Computed values

Q: What does HSE06 give for an As substitutional on O (As_O) (site 2 of 3) in zinkosite (ZnSO4) (3.12% As)?
A: The computed gap between filled and empty levels is 2.453 eV, the net spin moment of the cell is 1 μB and the largest spin moment on one atom is 0.432 μB.

Task: estimate the PBEsol result for trigonal Cd7HgSe8 (P3m1).
Answer: computed gap between filled and empty levels 0.174 eV

Task: estimate the r²SCAN+SOC result for neutral antisite Zn on the Hf sublattice (Zn_Hf) in tetragonal HfZrZn2 (P4/mmm) (32-atom cell).
Answer: computed gap between filled and empty levels 0.000 eV

Task: estimate the HSE06 result for monoclinic Gd5V2O12 (C2).
Answer: computed gap between filled and empty levels 2.316 eV and largest spin moment on one atom 6.936 μB

Task: estimate the PBEsol+D3 result for Sb4Te3 (R-3m).
Answer: computed gap between filled and empty levels 0.025 eV

Task: estimate the LDA result for a Cl substitutional on S (Cl_S) in rhombohedral Ga2SeS (R-3m) (1 in 8) (remark: doubtful: the moment doesn't fit the electron count, so bands are partly filled on this k-mesh).
Answer: computed gap between filled and empty levels 0.000 eV

Task: estimate the HSE06+D3(BJ) result for Ga substituting for Sn (next to 2 S and 4 Se) in HfSnSSe3 (P2/m) (1 in 4).
Answer: computed gap between filled and empty levels 0.000 eV

Task: estimate the PBEsol result for Cd2HgZn3Se6 (P3m1).
Answer: computed gap between filled and empty levels 0.146 eV

Q: What does DD-RSH-CAM give for an O substitutional on F (O_F) in cubic Cs4HF3 (Pm-3m) (1 in 12)?
A: The computed gap between filled and empty levels is 4.641 eV, the net spin moment of the cell is 1 μB and the largest spin moment on one atom is 0.974 μB.

Task: estimate the r²SCANh result for neutral antisite Sb on the S sublattice (Sb_S) (site 3 of 3) in trigonal SbS (P-3m1) (36-atom cell) (remark: doubtful).
Answer: computed gap between filled and empty levels 0.000 eV, net spin moment of the cell 0.499 μB and largest spin moment on one atom 0.055 μB

Q: What does r²SCAN give for monoclinic Cu2SnS3?
A: The computed gap between filled and empty levels is 0.022 eV.

Task: estimate the CAM-B3LYP result for Sn substituting for Al in SrAl2S4 (Cccm) (1 in 12).
Answer: computed gap between filled and empty levels 3.604 eV, net spin moment of the cell 1 μB and largest spin moment on one atom 0.204 μB